When a 5-layer stack of BN in Ab Bc Cb Ba Ab stacking (sites lettered from the bottom, anions in capitals) is calculated with rev-vdW-DF2 (remark: not checked against measurements), the difference in mean electrostatic potential at the atomic sites (layer 2 minus layer 1, counted from the bottom) is 161.0 mV, the difference in mean electrostatic potential at the atomic sites (layer 3 minus layer 2, counted from the bottom) is 8.1 mV, the difference in mean electrostatic potential at the atomic sites (layer 4 minus layer 3, counted from the bottom) is 134.9 mV and the difference in mean electrostatic potential at the atomic sites (layer 5 minus layer 4, counted from the bottom) is -24.2 mV.

We ran HSE06 on r²SCAN+rVV10 geometries on a 5-layer stack of WS2 in AbA BcB CaC BcB CaC stacking (stacking written from the bottom layer up, anion sites capitalized) (remark: not checked against measurements) and found that its difference in mean electrostatic potential at the atomic sites (layer 2 minus layer 1, counted from the bottom) is -41.7 mV, its difference in mean electrostatic potential at the atomic sites (layer 3 minus layer 2, counted from the bottom) is -48.8 mV, its difference in mean electrostatic potential at the atomic sites (layer 4 minus layer 3, counted from the bottom) is 48.5 mV and its difference in mean electrostatic potential at the atomic sites (layer 5 minus layer 4, counted from the bottom) is -54.3 mV.

We ran r²SCAN+rVV10 on a 3-layer stack of H-MoTe2 in AbA BcB AbA stacking (sites lettered from the bottom, anions in capitals) (remark: not checked against measurements) and found that its difference in mean electrostatic potential at the atomic sites (layer 2 minus layer 1, counted from the bottom) is -41.9 mV, its interlayer electron transfer from layer 1 up to layer 2 is 1.44 ×10¹² cm⁻², its difference in mean electrostatic potential at the atomic sites (layer 3 minus layer 2, counted from the bottom) is 41.9 mV and its interlayer electron transfer from layer 2 up to layer 3 is -1.44 ×10¹² cm⁻².

We ran optB86b-vdW on a 3-layer MoSe$_2$ slab in the AbA-CaC-AcA stacking configuration (stacking written from the bottom layer up, anion sites capitalized) (remark: not checked against measurements) and found that its difference in mean electrostatic potential at the atomic sites (layer 2 minus layer 1, counted from the bottom) is 58.3 mV and its difference in mean electrostatic potential at the atomic sites (layer 3 minus layer 2, counted from the bottom) is -8.1 mV.

We ran r²SCAN+rVV10 on a 4-layer-thick MoS$_2$ film with an AbA/CaC/AbA/BaB layer sequence (stacking written from the bottom layer up, anion sites capitalized) (remark: not checked against measurements) and found that its difference in mean electrostatic potential at the atomic sites (layer 2 minus layer 1, counted from the bottom) is 61.8 mV, its interlayer electron transfer from layer 1 up to layer 2 is -1.82 ×10¹² cm⁻², its difference in mean electrostatic potential at the atomic sites (layer 3 minus layer 2, counted from the bottom) is -55.7 mV, its interlayer electron transfer from layer 2 up to layer 3 is 1.79 ×10¹² cm⁻², its difference in mean electrostatic potential at the atomic sites (layer 4 minus layer 3, counted from the bottom) is -8.5 mV and its interlayer electron transfer from layer 3 up to layer 4 is 0.05 ×10¹² cm⁻².

We ran optB86b-vdW on a 5-layer stack of WSe2 in AbA BcB CaC AbA CaC stacking (stacking written from the bottom layer up, anion sites capitalized) (remark: not checked against measurements) and found that its difference in mean electrostatic potential at the atomic sites (layer 2 minus layer 1, counted from the bottom) is -41.2 mV, its difference in mean electrostatic potential at the atomic sites (layer 3 minus layer 2, counted from the bottom) is -50.8 mV, its difference in mean electrostatic potential at the atomic sites (layer 4 minus layer 3, counted from the bottom) is -49.2 mV and its difference in mean electrostatic potential at the atomic sites (layer 5 minus layer 4, counted from the bottom) is 39.3 mV.

We ran HSE06 on r²SCAN+rVV10 geometries on a 5-layer stack of InSe in AbbA BccB CaaC AbbA BccB stacking (sites lettered from the bottom, anions in capitals) (remark: not checked against measurements; rough at this method's coarser settings) and found that its difference in mean electrostatic potential at the atomic sites (layer 2 minus layer 1, counted from the bottom) is 14.6 mV, its difference in mean electrostatic potential at the atomic sites (layer 3 minus layer 2, counted from the bottom) is 1.8 mV, its difference in mean electrostatic potential at the atomic sites (layer 4 minus layer 3, counted from the bottom) is -0.1 mV and its difference in mean electrostatic potential at the atomic sites (layer 5 minus layer 4, counted from the bottom) is -13.4 mV.